## Sn$_2$TiSe$_6$ (C2/m), 2D slab, 2-layer-thick film
r²SCAN+D3(BJ) results
electron affinity: 5.72 eV

## NiPt$_5$Ge$_4$ (Amm2)
r2SCAN meta-GGA results
volume: 15.7 Å³ per atom

## Ag2MnAlS4 (C2)
MACE-MPA-0 (machine-learned potential) results
volume: 21.8 Å³ per atom

## (110) SnRh$_8$ surface (I4/mmm), t$_{film}$ = 11.5 Å
r2SCAN meta-GGA results
work function: 4.92 eV

## Sn$_2$Ir (Fm$\bar{3}$m)
LDA (VWN) results
density of states within about 0.4 eV of the Fermi level: 0.458 states/eV per atom

## (110) PtTa surface (P4/nmm), t$_{film}$ = 7.1 Å
DFT (PBEsol) results
work function: 4.76 eV

## (010) In$_2$RbCsO$_2$ surface (Cm), t$_{film}$ = 5.3 Å
r2SCAN meta-GGA results
remark: doubtful: the cells may differ in a second way, such as a distortion that only some of them made, so their differences needn't come from the stated change
surface energy: 0.30 J/m²

## (110) RuY$_2$Ca surface (P4/mmm), t$_{film}$ = 9.6 Å
rev-vdW-DF2 results
remark: doubtful: it includes the strain energy of another functional's geometry
surface energy: 1.00 J/m²

## (10$\bar{1}$0) CoRu$_5$ surface (R32), t$_{film}$ = 6.6 Å
DFT (PBEsol) results
remark: doubtful
density of states within about 0.2 eV of the Fermi level: 1.433 states/eV per atom
spin polarisation near the Fermi level: -6.67 %
largest spin moment on one atom: 1.492 μB

## BiSnSbTe$_4$, Va$_{\mathrm{Sn}}^{×}$ defect (site 2 of 2) in a sheet, 28-atom supercell
DFT (PBEsol) results
work function: 5.05 eV

## MnCuYTe$_3$ (Cmcm), Ga$_{\mathrm{Mn}}$ defect, 1 of 6 replaced
PBEsol+DMFT results
largest lasting moment of a d shell in the paramagnet: 4.192 μB
largest instantaneous moment of a d shell: 4.253 μB

## (110) chalcopyrite In$_{0.5}$Ga$_{0.5}$As surface, t$_{film}$ = 8.3 Å
r²SCAN+SOC results
remark: doubtful: it includes the strain energy of another functional's geometry
surface energy: 0.63 J/m²

## Zn$_3$HgS$_2$Se$_2$ (P3m1), Va$_{\mathrm{S}}^{×}$ defect (site 2 of 4), 48-atom supercell
r2SCAN meta-GGA results
mean outward shift of the defect site's first shell of neighbours: -0.391 Å
largest shift of a host atom: 0.611 Å

## FeMn$_2$Ge (F$\bar{4}$3m)
DFT (PBEsol) results
remark: doubtful
net moment: 0.51 μB per atom

## (010) SnNb surface (Cmcm), t$_{film}$ = 10.2 Å
MS-B86bl results
work function: 4.36 eV

## (010) W$_2$Si surface (Fddd), t$_{film}$ = 4.2 Å
HSE06 hybrid DFT results
remark: doubtful: it includes the strain energy of another functional's geometry
surface energy: 2.63 J/m²

## Ge11Si5 (Cm), neutral Ge vacancy (site 8 of 11), 48-atom cell
DFT (PBEsol) results
remark: doubtful
net spin moment of the cell: 0.237 μB
largest spin moment on one atom: 0.025 μB

## (101) PdRb$_2$Br$_4$Cl$_2$ surface (I4/mmm), t$_{film}$ = 5.9 Å
TASK results
electron affinity: 5.09 eV

## MoHfN (P3m1), Va$_{\mathrm{N}}^{×}$ defect, 27-atom supercell, elemental reference states
PET-OMAD-S (machine-learned potential) results
defect formation energy: 2.83 eV

## D019 Ir$_3$W, Y$_{\mathrm{W}}$ defect, 1 of 6 replaced
HSE06 hybrid DFT results
density of states within about 0.4 eV of the Fermi level: 0.356 states/eV per atom

## (100) PuOF surface (P4/nmm), t$_{film}$ = 5.9 Å
r2SCAN meta-GGA results
electron affinity: 1.74 eV

## Sc3In2AlN6 (P2/m), neutral N vacancy (next to 2 In and 4 Sc), 24-atom cell, from the pure elements
HSE06 hybrid DFT results
remark: doubtful: it includes the strain energy of another functional's geometry
defect formation energy: 2.92 eV

## In$_5$Rh$_6$La (Cmmm)
HSE06 hybrid DFT results
calculated band gap: 0.00 eV

## Pd$_4$PtIrGe$_8$ (P$\bar{1}$)
PET-OMat-S (machine-learned potential) results
transverse speed of sound in a polycrystal: 2.212 km/s
elastic Debye temperature: 284.6 K